Relaxed structures from a DFT study of these cases:
- a C dangling bond (backed by three Si, a C adatom over a second-layer C) with added Cl near the interface of SiO2 on the polar faces of 4H-SiC
- a C dangling bond (backed by three Si, a C adatom over a second-layer C) near the interface of SiO2 on the polar faces of 4H-SiC

They can include metastable forms and reference structures, such as a clean host or a free molecule. Learned potentials proposed many of the starting structures, and made any amorphous part.

A periodic cell (C91ClH7O63Si120, charge +1, net moment 1 μB), relaxed in r2SCAN:
282
Lattice="11.0972 0 0 -0.4268 11.089 0 -0.8096 0.6209 25.9901" pbc="T T T"
C 4.063 4.628 0.505
C 4.929 1.628 0.65
C 3.173 7.619 0.624
C 7.96 1.034 0.732
C 0.973 5.296 0.725
C 6.159 6.857 0.698
C 8.276 9.019 0.702
C 10.85 0.106 0.759
C 1.886 2.377 0.756
C 10.013 3.045 0.781
C 7.034 3.883 0.775
C 9.184 6.059 0.817
C 0.184 8.283 0.798
C 5.302 9.81 0.784
C 2.317 10.554 0.754
Si 3.625 2.893 1.231
Si 2.756 5.848 1.163
Si 6.595 2.168 1.341
Si 5.74 5.124 1.289
Si 7.854 7.314 1.349
Si 4.879 8.079 1.327
Si 1.897 8.812 1.335
Si 7.033 10.315 1.264
Si 1.459 0.656 1.371
Si 0.606 3.573 1.376
Si 8.738 4.31 1.386
Si -0.224 6.58 1.43
Si 9.983 9.493 1.37
Si 4.032 11.037 1.358
Si 9.633 1.359 1.488
C 2.753 5.839 3.124
C 6.596 2.147 3.233
C 3.621 2.895 3.162
C 5.731 5.107 3.194
C 7.877 7.314 3.234
C 4.88 8.067 3.215
C 1.907 8.801 3.228
C 7.035 10.307 3.189
C 4.036 11.032 3.24
C 1.47 0.664 3.256
C 9.603 1.384 3.327
C 0.62 3.605 3.26
C 8.737 4.351 3.263
C -0.219 6.568 3.287
C 10.002 9.517 3.255
Si 3.186 1.175 3.849
Si 5.312 3.383 3.836
Si 2.342 4.122 3.814
Si 7.44 5.59 3.849
Si 4.452 6.337 3.817
Si 1.5 7.068 3.843
Si 6.594 8.568 3.83
Si 6.173 0.425 3.854
Si 0.212 1.891 3.912
Si 8.3 2.628 3.884
Si 10.447 4.84 3.885
Si 9.584 7.801 3.881
Si 3.609 9.303 3.857
Si 0.621 10.022 3.871
Si 8.728 10.747 3.89
C 5.317 3.379 5.743
C 2.346 4.124 5.733
C 7.446 5.594 5.747
C 4.459 6.341 5.728
C 1.497 7.072 5.745
C 6.594 8.564 5.736
C 6.173 0.417 5.754
C 3.187 1.171 5.757
C 0.204 1.895 5.792
C 8.3 2.63 5.771
C 10.446 4.848 5.77
C 9.588 7.806 5.769
C 3.611 9.303 5.757
C 0.625 10.028 5.771
C 8.727 10.754 5.777
Si 1.485 0.666 6.394
Si 9.582 1.395 6.38
Si 6.589 2.138 6.374
Si 3.617 2.891 6.377
Si 0.643 3.626 6.373
Si 8.731 4.36 6.366
Si 5.734 5.109 6.356
Si 2.767 5.843 6.373
Si -0.213 6.578 6.363
Si 7.869 7.327 6.357
Si 4.888 8.066 6.364
Si 1.912 8.798 6.38
Si 10.014 9.532 6.39
Si 7.018 10.277 6.389
Si 4.04 11.025 6.383
C -0.209 6.586 8.249
C 7.867 7.335 8.242
C 1.484 0.671 8.29
C 9.582 1.395 8.262
C 6.587 2.132 8.268
C 3.62 2.888 8.284
C 0.648 3.629 8.261
C 8.736 4.361 8.255
C 5.733 5.113 8.251
C 2.767 5.845 8.277
C 4.891 8.068 8.266
C 1.913 8.801 8.277
C 10.015 9.54 8.28
C 7.018 10.283 8.288
C 4.04 11.024 8.287
Si 10.042 3.11 8.846
Si 7.001 3.863 8.84
Si 9.166 6.117 8.822
Si 7.878 0.919 8.913
Si 4.886 1.654 8.935
Si 1.919 2.4 8.912
Si 4.037 4.61 8.912
Si 1.062 5.351 8.896
Si 6.167 6.837 8.885
Si 3.194 7.57 8.911
Si 0.204 8.31 8.889
Si 8.301 9.052 8.899
Si 5.313 9.788 8.921
Si 2.338 10.526 8.912
Si -0.658 11.269 8.902
C 10.052 3.103 10.726
C 6.996 3.856 10.714
C 9.167 6.123 10.686
C 7.882 0.926 10.832
C 1.921 2.407 10.826
C 4.041 4.612 10.827
C 1.061 5.349 10.813
C 6.168 6.837 10.789
C 3.197 7.574 10.824
C 0.201 8.311 10.786
C 8.3 9.054 10.801
C 5.313 9.79 10.833
C 2.334 10.53 10.806
C -0.661 11.279 10.802
C 4.884 1.655 10.873
Si 8.742 4.365 11.102
Si 1.48 0.676 11.412
Si 9.591 1.419 11.448
Si 0.627 3.619 11.417
Si 5.765 5.104 11.389
Si -0.241 6.583 11.359
Si 7.88 7.314 11.38
Si 1.905 8.809 11.42
Si 10.016 9.551 11.399
Si 6.605 2.16 11.451
Si 3.61 2.905 11.505
Si 2.774 5.852 11.454
Si 4.902 8.068 11.469
Si 7.021 10.284 11.451
Si 4.025 11.002 11.488
C 8.715 4.336 12.875
C 1.479 0.684 13.271
C 5.804 5.09 13.275
C -0.27 6.556 13.276
C 7.9 7.288 13.283
C 1.88 8.807 13.297
C 10.02 9.56 13.272
C 7.02 10.287 13.348
C 9.59 1.442 13.442
C 6.614 2.175 13.39
C 0.589 3.62 13.387
C 2.788 5.867 13.366
C 4.918 8.063 13.418
C 4.019 10.987 13.416
C 3.59 2.926 13.479
Si 10.307 4.823 13.66
Si 7.583 5.497 13.773
Si 8.341 2.808 13.864
Si 4.55 6.313 13.945
Si 1.44 7.089 13.902
Si 9.594 7.827 13.852
Si 0.62 10.052 13.898
Si 6.161 0.428 13.991
Si 3.163 1.151 13.984
Si 0.231 1.868 14.002
Si 5.351 3.42 13.986
Si 6.653 8.539 13.981
Si 3.554 9.226 14.049
Si 8.729 10.762 13.959
Si 2.266 4.206 14.053
C 8.666 4.396 15.049
H 1.232 7.151 15.343
O 9.536 7.929 15.481
O 0.657 10.225 15.541
O 6.053 0.483 15.604
O 2.945 1.033 15.612
O 5.546 3.644 15.612
O 4.8 6.165 15.569
O 6.987 8.547 15.61
O 8.738 10.495 15.59
O 0.423 1.678 15.658
O 1.963 4.491 15.655
O 3.311 8.95 15.66
Si 1.515 0.556 16.244
Si 8.484 8.981 16.163
Cl 9.58 4.719 16.493
Si 5.178 4.918 16.555
Si 2.374 5.139 17.101
O 2.432 6.754 17.081
Si 3.059 8.256 17.127
Si 6.189 0.773 17.181
H 10.346 1.892 17.151
O 7.416 1.808 17.375
O 3.847 4.547 17.39
O 6.234 5.289 17.713
O 8.749 8.885 17.724
O 4.846 1.473 17.772
O 4.521 8.188 17.792
O 1.192 11.507 17.84
O 6.05 10.415 17.863
O 9.983 1.628 18.005
O 2.061 9.111 18.071
O 1.467 4.608 18.326
Si 8.542 2.131 18.496
Si 5.542 9.088 18.652
O 8.546 3.719 18.837
O 8.863 6.451 18.855
Si 8.345 7.982 19.006
Si 1.44 10.325 18.957
O 6.736 8.092 19.079
Si 4.479 2.229 19.17
O 2.905 2.594 19.267
Si 5.775 5.071 19.306
O 5.39 3.512 19.453
O 0.017 10.015 19.642
Si 1.817 3.718 19.659
Si 8.558 5.089 19.701
H 4.69 5.966 19.693
O 8.137 1.277 19.807
O 4.799 9.583 19.978
O 0.422 3.082 20.18
O 2.453 10.668 20.192
O 4.893 1.185 20.323
O 7.058 5.308 20.27
O 8.998 8.626 20.318
Si 4.006 10.778 20.696
O 9.676 4.914 20.843
O 2.41 4.626 20.889
Si 10.086 9.692 20.851
Si 8.653 1.114 21.326
Si -0.581 3.619 21.353
O 9.288 10.982 21.407
O 9.465 2.463 21.726
O 1.038 6.663 21.761
O -0.198 9.006 22.068
O 7.331 0.893 22.247
Si 1.639 5.218 22.197
O 4.486 10.659 22.239
O 0.403 4.184 22.534
Si 0.203 7.62 22.765
Si 5.597 11.495 23.092
O 9.961 6.805 23.216
O 2.53 5.494 23.517
O 5.211 1.55 23.855
O 1.156 7.899 24.049
O 8.834 4.455 24.097
O 4.117 3.692 24.228
O 9.77 2.029 24.314
O 5.081 5.982 24.312
O 3.945 8.181 24.268
O 6.69 8.227 24.278
O 2.387 10.111 24.332
O 8.696 10.376 24.333
O 6.134 10.62 24.326
O -0.005 11.223 24.332
O 2.61 1.583 24.369
Si 9.589 5.873 24.475
Si 3.683 5.167 24.61
Si 4.065 2.198 24.758
Si 5.327 7.505 24.818
Si 2.449 8.556 24.763
Si 7.314 9.656 24.838
Si 1.495 11.312 24.9
Si 9.63 11.621 24.883
Si 8.799 3.117 25.042
O 7.45 2.13 25.324
O -0.093 5.657 25.286
O 8.547 6.755 25.36
H 0.996 3.011 25.651
H 6.257 4.493 25.67
H -0.645 8.856 25.693
H 4.458 10.441 25.682

A periodic cell (C91ClH7O63Si120, charge +2), relaxed in HSE06:
282
Lattice="11.0972 0 0 -0.4268 11.089 0 -0.8096 0.6209 25.9901" pbc="T T T"
C 4.051 4.636 0.526
C 4.926 1.635 0.674
C 0.961 5.302 0.749
C 6.147 6.865 0.729
C 3.16 7.626 0.652
C 8.264 9.033 0.73
C 10.841 0.116 0.795
C 7.955 1.048 0.76
C 1.878 2.384 0.789
C 10.004 3.053 0.82
C 7.024 3.892 0.807
C 9.176 6.069 0.833
C 0.173 8.292 0.833
C 5.297 9.819 0.809
C 2.309 10.563 0.787
Si 2.744 5.854 1.188
Si 3.62 2.9 1.251
Si 5.727 5.131 1.312
Si 7.026 10.329 1.293
Si 1.45 0.664 1.401
Si 6.588 2.177 1.373
Si 0.597 3.581 1.407
Si 8.729 4.321 1.414
Si 7.845 7.323 1.369
Si 4.868 8.087 1.351
Si 1.887 8.82 1.362
Si 9.972 9.502 1.399
Si 4.026 11.045 1.381
Si 9.624 1.367 1.522
Si -0.235 6.586 1.458
C 2.742 5.844 3.15
C 3.612 2.901 3.186
C 5.72 5.113 3.219
C 4.871 8.073 3.241
C 7.026 10.315 3.219
C 1.459 0.671 3.285
C 6.586 2.154 3.264
C 0.609 3.611 3.29
C 8.726 4.359 3.292
C -0.231 6.573 3.317
C 7.868 7.32 3.259
C 1.897 8.806 3.255
C 9.99 9.524 3.286
C 4.028 11.038 3.265
C 9.592 1.391 3.361
Si 2.331 4.127 3.834
Si 4.441 6.341 3.836
Si 6.585 8.573 3.849
Si 6.163 0.432 3.876
Si 3.176 1.18 3.865
Si 0.201 1.898 3.936
Si 8.289 2.636 3.908
Si 5.302 3.39 3.856
Si 10.436 4.846 3.909
Si 7.429 5.596 3.87
Si 1.488 7.073 3.864
Si 9.572 7.806 3.903
Si 3.599 9.308 3.874
Si 0.61 10.028 3.89
Si 8.717 10.755 3.916
C 4.449 6.342 5.75
C 6.163 0.423 5.777
C 3.176 1.173 5.772
C 0.192 1.9 5.818
C 8.289 2.637 5.799
C 5.305 3.383 5.765
C 2.33 4.126 5.755
C 10.432 4.852 5.798
C 7.435 5.597 5.773
C 1.481 7.074 5.768
C 9.576 7.81 5.794
C 6.586 8.566 5.759
C 3.601 9.305 5.773
C 0.613 10.031 5.789
C 8.717 10.763 5.805
Si 1.474 0.668 6.401
Si 9.572 1.405 6.401
Si 6.578 2.145 6.391
Si 3.602 2.893 6.382
Si 0.626 3.629 6.394
Si 8.719 4.365 6.388
Si 5.724 5.109 6.373
Si 2.754 5.846 6.381
Si -0.23 6.581 6.384
Si 7.861 7.327 6.377
Si 4.878 8.069 6.371
Si 1.901 8.8 6.387
Si 10.003 9.537 6.401
Si 7.008 10.281 6.4
Si 4.029 11.027 6.388
C 1.471 0.67 8.3
C 9.571 1.409 8.295
C 6.576 2.14 8.295
C 3.603 2.887 8.285
C 0.624 3.629 8.294
C 8.723 4.362 8.286
C 5.726 5.108 8.278
C 2.752 5.846 8.285
C -0.23 6.584 8.281
C 7.862 7.329 8.273
C 4.88 8.068 8.274
C 1.901 8.8 8.285
C 10.003 9.544 8.294
C 7.008 10.283 8.3
C 4.027 11.023 8.291
Si 7.867 0.918 8.917
Si 4.867 1.652 8.926
Si 1.904 2.397 8.909
Si 10.014 3.127 8.891
Si 7.004 3.867 8.873
Si 4.019 4.607 8.901
Si 1.051 5.352 8.902
Si 9.149 6.1 8.864
Si 6.153 6.839 8.886
Si 3.182 7.571 8.908
Si 0.193 8.313 8.89
Si 8.291 9.052 8.9
Si 5.3 9.789 8.917
Si 2.326 10.526 8.907
Si -0.669 11.273 8.905
C 7.871 0.921 10.836
C 1.908 2.4 10.818
C 10.016 3.128 10.813
C 7.002 3.858 10.772
C 4.016 4.604 10.809
C 1.053 5.349 10.818
C 9.148 6.093 10.763
C 6.154 6.838 10.79
C 3.187 7.574 10.823
C 0.192 8.315 10.784
C 8.291 9.052 10.805
C 5.302 9.79 10.83
C 2.321 10.528 10.802
C -0.673 11.281 10.808
C 4.859 1.649 10.855
Si 8.707 4.362 11.277
Si 5.726 5.104 11.348
Si 1.47 0.673 11.402
Si 9.58 1.409 11.446
Si 6.571 2.139 11.416
Si 0.637 3.616 11.413
Si 2.765 5.854 11.44
Si -0.236 6.593 11.352
Si 7.863 7.322 11.371
Si 1.898 8.81 11.41
Si 10.009 9.549 11.389
Si 7.008 10.279 11.439
Si 3.593 2.899 11.485
Si 4.889 8.073 11.46
Si 4.01 10.998 11.473
C 8.803 4.365 13.183
C 5.746 5.08 13.214
C 1.47 0.681 13.261
C 6.56 2.143 13.33
C -0.23 6.595 13.258
C 7.888 7.307 13.284
C 1.885 8.819 13.287
C 10.017 9.552 13.262
C 7.013 10.286 13.334
C 0.651 3.603 13.367
C 2.787 5.87 13.353
C 4.912 8.068 13.408
C 4.005 10.979 13.401
C 9.591 1.42 13.455
C 3.588 2.915 13.454
Si -0.584 4.879 13.683
Si 7.421 5.59 13.72
Si 8.249 2.638 13.826
Si 9.601 7.829 13.848
Si 4.528 6.324 13.922
Si 1.469 7.114 13.896
Si 0.62 10.053 13.891
Si 8.726 10.734 13.948
Si 6.136 0.401 13.972
Si 3.155 1.143 13.97
Si 0.245 1.862 14.007
Si 5.325 3.407 13.954
Si 2.305 4.201 14.046
Si 6.637 8.559 13.981
Si 3.55 9.228 14.046
C 8.275 4.274 14.751
H 1.251 7.152 15.336
O 4.831 6.155 15.528
O 9.529 7.917 15.47
O 0.657 10.226 15.527
O 6.068 0.47 15.577
O 2.947 1.027 15.593
O 5.5 3.625 15.566
O 1.968 4.5 15.64
O 6.992 8.55 15.595
O 3.314 8.938 15.65
O 8.741 10.485 15.569
O 0.439 1.674 15.654
Cl 9.721 4.702 15.785
Si 1.53 0.542 16.241
Si 8.486 8.981 16.152
Si 5.187 4.905 16.517
H 10.409 1.786 17.148
Si 2.393 5.14 17.096
O 2.445 6.752 17.057
Si 3.069 8.254 17.127
Si 6.219 0.747 17.16
O 7.457 1.77 17.319
O 3.867 4.561 17.366
O 6.273 5.262 17.638
O 4.883 1.452 17.746
O 8.765 8.912 17.703
O 4.527 8.193 17.792
O 6.074 10.391 17.837
O 1.215 11.487 17.83
O 10.002 1.524 17.978
O 2.058 9.096 18.057
O 1.492 4.592 18.311
Si 8.592 2.145 18.416
O 8.706 3.771 18.509
Si 5.574 9.071 18.646
O 8.936 6.458 18.711
Si 8.385 7.965 18.96
O 6.773 8.065 19.033
Si 1.462 10.309 18.96
Si 4.533 2.213 19.145
O 2.976 2.619 19.247
Si 5.869 5.03 19.246
O 5.47 3.48 19.386
Si 8.684 5.057 19.506
Si 1.872 3.716 19.652
H 4.814 5.935 19.687
O 0.051 10.008 19.661
O 8.143 1.452 19.797
O 4.862 9.575 19.982
O 7.204 5.22 20.133
O 0.516 3.012 20.174
O 2.504 10.645 20.166
O 4.931 1.169 20.293
O 9.045 8.572 20.279
O 9.773 4.836 20.661
Si 4.049 10.767 20.687
Si 10.082 9.676 20.836
O 2.427 4.666 20.863
Si 8.66 1.152 21.3
Si -0.514 3.584 21.304
O 9.226 10.96 21.309
O 9.544 2.442 21.735
O 1.046 6.691 21.773
O -0.24 9.007 22.084
O 7.339 0.932 22.224
Si 1.655 5.243 22.181
O 4.517 10.676 22.229
O 0.424 4.201 22.487
Si 0.195 7.627 22.782
Si 5.616 11.524 23.087
O 9.971 6.787 23.238
O 2.539 5.49 23.51
O 5.211 1.564 23.854
O 8.825 4.463 24.143
O 1.148 7.914 24.062
O 4.121 3.701 24.259
O 5.071 5.997 24.342
O 3.931 8.191 24.302
O 6.673 8.247 24.32
O 6.156 10.651 24.319
O 2.617 1.589 24.401
O 9.744 2.034 24.351
O 2.371 10.12 24.365
O 8.703 10.38 24.374
O -0.01 11.254 24.368
Si 9.585 5.878 24.508
Si 3.677 5.175 24.624
Si 4.073 2.204 24.775
Si 5.312 7.518 24.849
Si 2.435 8.566 24.789
Si 7.308 9.675 24.863
Si 1.49 11.327 24.932
Si 9.622 11.633 24.92
Si 8.786 3.124 25.083
O -0.105 5.667 25.33
O 7.436 2.145 25.376
O 8.55 6.765 25.393
H 0.986 3.014 25.684
H 6.246 4.5 25.703
H -0.658 8.866 25.729
H 4.459 10.45 25.707

A periodic cell (C91ClH7O63Si120, charge +1, net moment 1 μB), relaxed in HSE06:
282
Lattice="11.0972 0 0 -0.4268 11.089 0 -0.8096 0.6209 25.9901" pbc="T T T"
C 4.06 4.629 0.519
C 3.169 7.621 0.641
C 7.963 1.042 0.747
C 4.932 1.63 0.667
C 0.97 5.297 0.738
C 6.155 6.859 0.717
C 8.272 9.026 0.719
C 10.85 0.111 0.783
C 1.887 2.378 0.777
C 10.013 3.048 0.808
C 7.033 3.886 0.794
C 9.184 6.063 0.824
C 0.182 8.286 0.819
C 5.303 9.814 0.799
C 2.317 10.557 0.776
Si 3.627 2.895 1.247
Si 2.753 5.848 1.18
Si 5.736 5.126 1.304
Si 4.876 8.082 1.343
Si 7.033 10.323 1.283
Si 1.459 0.659 1.393
Si 6.596 2.172 1.363
Si 0.607 3.576 1.398
Si 8.737 4.315 1.405
Si -0.225 6.581 1.448
Si 7.853 7.317 1.361
Si 1.896 8.815 1.354
Si 9.981 9.496 1.388
Si 4.033 11.04 1.375
Si 9.633 1.362 1.512
C 2.753 5.841 3.135
C 6.596 2.15 3.25
C 3.622 2.897 3.175
C 5.729 5.109 3.206
C 7.877 7.317 3.245
C 4.879 8.07 3.228
C 1.907 8.803 3.243
C 7.035 10.311 3.203
C 1.47 0.666 3.273
C 9.603 1.386 3.347
C 0.621 3.607 3.277
C 8.737 4.355 3.278
C -0.22 6.57 3.302
C 10 9.519 3.271
C 4.036 11.034 3.254
Si 5.311 3.386 3.847
Si 2.343 4.124 3.825
Si 4.45 6.339 3.827
Si 6.593 8.57 3.839
Si 6.172 0.428 3.867
Si 3.186 1.177 3.861
Si 0.212 1.894 3.926
Si 8.299 2.631 3.897
Si 10.447 4.842 3.897
Si 7.439 5.593 3.859
Si 1.5 7.07 3.854
Si 9.583 7.802 3.892
Si 3.609 9.305 3.869
Si 0.62 10.024 3.883
Si 8.727 10.749 3.904
C 2.347 4.125 5.739
C 4.458 6.343 5.734
C 6.593 8.566 5.741
C 6.173 0.418 5.762
C 3.187 1.173 5.765
C 0.204 1.897 5.802
C 8.299 2.632 5.78
C 5.317 3.381 5.75
C 10.446 4.849 5.779
C 7.445 5.596 5.754
C 1.498 7.073 5.752
C 9.587 7.808 5.776
C 3.611 9.305 5.764
C 0.624 10.029 5.779
C 8.726 10.755 5.786
Si 1.486 0.667 6.399
Si 9.582 1.396 6.384
Si 6.588 2.139 6.378
Si 3.617 2.893 6.382
Si 0.644 3.628 6.377
Si 8.73 4.362 6.371
Si 5.733 5.111 6.36
Si 2.768 5.845 6.377
Si -0.212 6.58 6.366
Si 7.867 7.329 6.36
Si 4.888 8.068 6.367
Si 1.912 8.799 6.384
Si 10.013 9.533 6.394
Si 7.017 10.279 6.394
Si 4.04 11.027 6.388
C -0.208 6.587 8.248
C 7.866 7.337 8.241
C 1.485 0.671 8.292
C 9.581 1.395 8.262
C 6.586 2.132 8.269
C 3.62 2.888 8.284
C 0.649 3.629 8.262
C 8.736 4.361 8.258
C 5.732 5.114 8.25
C 2.767 5.845 8.278
C 4.891 8.069 8.266
C 1.914 8.801 8.278
C 10.015 9.54 8.282
C 7.017 10.284 8.289
C 4.04 11.024 8.289
Si 10.043 3.109 8.843
Si 6.999 3.862 8.836
Si 9.166 6.119 8.816
Si 7.878 0.92 8.912
Si 4.886 1.654 8.935
Si 1.919 2.4 8.911
Si 4.037 4.61 8.909
Si 1.062 5.351 8.894
Si 6.166 6.837 8.881
Si 3.194 7.571 8.909
Si 0.205 8.31 8.886
Si 8.3 9.053 8.896
Si 5.313 9.788 8.919
Si 2.339 10.526 8.91
Si -0.658 11.27 8.9
C 10.054 3.101 10.719
C 6.995 3.855 10.704
C 9.168 6.124 10.677
C 7.882 0.926 10.827
C 1.922 2.407 10.82
C 4.041 4.611 10.819
C 1.062 5.348 10.807
C 6.168 6.837 10.781
C 3.198 7.573 10.817
C 0.202 8.311 10.779
C 8.299 9.054 10.794
C 5.313 9.79 10.828
C 2.335 10.53 10.801
C -0.661 11.28 10.796
C 4.884 1.655 10.868
Si 8.742 4.364 11.083
Si -0.241 6.583 11.347
Si 1.48 0.676 11.401
Si 9.592 1.419 11.442
Si 6.605 2.161 11.442
Si 0.628 3.617 11.408
Si 5.766 5.103 11.375
Si 2.775 5.851 11.444
Si 7.881 7.313 11.367
Si 1.906 8.808 11.41
Si 10.017 9.551 11.386
Si 7.021 10.284 11.441
Si 3.61 2.905 11.498
Si 4.903 8.068 11.461
Si 4.026 11.002 11.482
C 8.72 4.335 12.853
C 1.479 0.683 13.258
C 5.806 5.089 13.257
C -0.268 6.554 13.26
C 7.901 7.284 13.265
C 1.882 8.806 13.284
C 10.02 9.559 13.256
C 7.019 10.286 13.336
C 9.588 1.442 13.431
C 6.614 2.176 13.376
C 0.589 3.618 13.377
C 2.79 5.866 13.351
C 4.919 8.062 13.405
C 4.019 10.986 13.408
C 3.589 2.926 13.467
Si 10.309 4.822 13.632
Si 7.584 5.492 13.746
Si 8.34 2.812 13.842
Si 9.595 7.825 13.83
Si 4.552 6.311 13.927
Si 1.442 7.087 13.885
Si 0.621 10.051 13.881
Si 8.73 10.758 13.943
Si 6.163 0.429 13.981
Si 3.16 1.149 13.97
Si 0.231 1.864 13.989
Si 5.351 3.421 13.969
Si 2.266 4.206 14.039
Si 6.657 8.537 13.961
Si 3.555 9.223 14.038
C 8.642 4.394 15.024
H 1.238 7.145 15.326
O 4.806 6.162 15.548
O 9.539 7.922 15.456
O 0.658 10.223 15.52
O 6.063 0.49 15.592
O 2.937 1.031 15.595
O 0.42 1.669 15.642
O 5.547 3.649 15.59
O 1.963 4.496 15.639
O 6.994 8.54 15.584
O 3.312 8.944 15.647
O 8.74 10.482 15.57
Si 8.487 8.969 16.137
Si 1.511 0.549 16.225
Cl 9.543 4.731 16.449
Si 5.178 4.918 16.534
H 10.338 1.876 17.138
Si 2.377 5.143 17.082
O 2.434 6.756 17.059
Si 3.055 8.256 17.114
Si 6.187 0.772 17.171
O 7.418 1.794 17.38
O 3.848 4.552 17.367
O 6.228 5.283 17.697
O 8.747 8.861 17.697
O 4.847 1.477 17.758
O 4.508 8.2 17.796
O 1.189 11.49 17.82
O 6.033 10.414 17.851
O 9.981 1.629 17.996
O 2.047 9.1 18.054
O 1.478 4.619 18.314
Si 8.544 2.128 18.493
Si 5.54 9.091 18.649
O 8.549 3.719 18.814
O 8.858 6.441 18.852
Si 1.441 10.315 18.943
Si 8.344 7.973 18.987
O 6.738 8.097 19.062
Si 4.474 2.23 19.153
O 2.904 2.602 19.252
Si 5.769 5.065 19.288
O 5.383 3.51 19.437
Si 1.823 3.729 19.645
O 0.028 10.014 19.649
Si 8.552 5.077 19.692
H 4.689 5.964 19.679
O 8.15 1.288 19.811
O 4.818 9.586 19.985
O 0.428 3.095 20.162
O 2.466 10.655 20.167
O 4.884 1.186 20.303
O 7.052 5.294 20.252
O 9.006 8.62 20.29
Si 4.011 10.779 20.686
O 9.66 4.889 20.84
Si 10.087 9.678 20.843
O 2.413 4.633 20.878
Si 8.663 1.107 21.327
Si -0.572 3.61 21.343
O 9.276 10.958 21.4
O 9.5 2.437 21.73
O 1.045 6.656 21.774
O -0.211 8.983 22.062
O 7.336 0.901 22.244
Si 1.648 5.21 22.194
O 4.489 10.68 22.229
O 0.414 4.176 22.517
Si 0.206 7.61 22.774
Si 5.602 11.504 23.089
O 9.974 6.791 23.239
O 2.536 5.47 23.518
O 5.216 1.551 23.865
O 8.834 4.456 24.132
O 1.163 7.902 24.051
O 9.758 2.03 24.341
O 4.133 3.692 24.253
O 5.073 5.991 24.331
O 3.942 8.189 24.291
O 6.685 8.232 24.309
O 6.14 10.622 24.317
O 2.619 1.583 24.392
O 2.376 10.114 24.355
O 8.698 10.381 24.365
O -0.006 11.24 24.359
Si 9.591 5.872 24.501
Si 3.683 5.165 24.622
Si 4.074 2.197 24.774
Si 5.32 7.511 24.839
Si 2.445 8.56 24.78
Si 7.31 9.665 24.855
Si 1.495 11.319 24.923
Si 9.628 11.626 24.91
Si 8.797 3.117 25.073
O -0.097 5.66 25.319
O 7.449 2.135 25.363
O 8.555 6.755 25.384
H 0.996 3.009 25.673
H 6.255 4.496 25.69
H -0.647 8.862 25.715
H 4.464 10.446 25.697
